formula & space group & theory & remark & energy of formation [eV/atom] \\
\hline
NbVCl6 & I4/mmm & PBEsol & not the ground state & -1.14 \\
Ti6PtGa & Pm-3 & rSCAN & - & -0.52 \\
ZnNiSb$_2$ & P$\bar{3}$m1, trigonal & r²SCAN & - & -0.12 \\
Ge3Sb2S6 & R3m & r²SCAN & doubtful: it includes the strain energy of another functional's geometry & -0.18 \\
MgZrCo & Cmcm, orthorhombic & optB88-vdW & - & -0.25 \\
GaAl$_2$BP$_4$ & R3m, rhombohedral & optB86b-vdW & doubtful: it includes the strain energy of another functional's geometry & -0.35 \\
Ca$_2$SF$_2$ & P$\bar{3}$m1, trigonal & PBEsol & - & -3.23 \\
WTaSi2 & P-6m2 & LDA & - & -0.23 \\